Sn₄SeS₃C₄N₄F₄ (space group Pm) | r2SCAN+rVV10 | SnSCNF–SnSeCNF mixing energy (Pnma endmembers as reference): 0.042 meV per atom